Computed values

When B8 MgTe (+2% biaxial strain in the (10-10) plane) is calculated with DFT-r2SCAN, the electron band mass is 0.30 mₑ.
When scandium yttrium aluminum nitride (ScYAlN3) (P3m1) is calculated with DFT-PBE, the electron band mass is 0.29 mₑ.
When potassium bismuth oxide (KBiO2) (R-3m) is calculated with DFT-r2SCAN, the electron band mass is 0.37 mₑ.
We ran DFT (LDA) on Cd3Br4Cl2 (P-1) (-3.6% biaxial strain in the (100) plane, other dimensions held) and found that its electron band mass is 0.24 mₑ.